DFT results

Compound & Symmetry & Functional & Enthalpy of mixing ΔH$_{mix}$ from the Imma end members MgZnSnO$_{4}$ and MgZnSiO$_{4}$ [meV/atom] \\
\hline
Mg2Zn2SnSiO8 & Imm2 & AM05 & 31.71 \\